Computed values

When a two-dimensional (2D) nanosheet of In<sub>4</sub>S<sub>5</sub>Br (distant dopant pair) is calculated with DFT (PBEsol), the a is 7.938 angstrom, the cell parameter along the b axis is 13.08 angstrom, the distance between the outermost atomic planes is 7.633 angstrom and the minimum distance between the two bromine atoms is 5.865 angstrom.